V2CO [P63/mmc] | GGA-PBEsol | computed energy gap 0.00 eV
NbMo2Ge2 [P4/mbm] | HSE | computed energy gap 0.00 eV
CdAg2GeSSe3 [Cm] | AM05 | computed energy gap 0.00 eV
Al4Fe3 [I4/mmm] | HSE | computed energy gap 0.00 eV